DFT results

We ran DFT (LDA) on Sc4Ag2ZnAl (space group No. 166) and found that its DOS within ~0.2 eV of E_F is 0.981 states/eV per atom.

We ran DFT-PBEsol on GaSb (space group P2/m) (on the lattice of GaBi) and found that its mean distance to the closest neighbouring atom is 3.272 Å and its mean Sb-site bond distance (CN = 12) is 3.290 Å.